Within GGA-PBEsol, MgCu2SiSSe3 (Cm) (Cm order with 50% unlike pairs) is found to have a total energy minus that of the Cm configuration in which 67% of pairs are unlike of 22.15 meV per atom. Within WC, Ag2HgSiSeTe3 (Cm) (Cm order with 50% unlike pairs) (remark: doubtful: it includes the strain energy of another functional's geometry) is found to have a total energy minus that of the Cm configuration in which 67% of pairs are unlike of 78.85 meV per atom.